We ran DFT-r2SCAN on missing O atom with H added, near the boundary of amorphous Al2O3 on amorphous In3GaZn2O8 (depth in a-Al2O3 = 0.4 Å, relative to interface 2) (remark: one site in one model; a nearby site is lower; a lower state of another sort isn't counted; includes a wider rearrangement of the stack; a lower structure may be missing; the passivant doesn't stay bonded at the defect; its depth differs with its charge; not checked against measurements) and found that its Eb (positive if bound) vs. interstitial H 5.8 Å into amorphous Al2O3, EF at the valence band maximum of amorphous In3GaZn2O8 is -0.23 eV, its Eb (positive if bound) vs. interstitial H 5.8 Å into amorphous Al2O3, EF at mid-gap of amorphous In3GaZn2O8 is -0.23 eV and its H binding energy relative to interstitial H 5.8 Å into a-Al2O3, positive if bound, EF at the CBM of a-In3GaZn2O8 is -0.23 eV.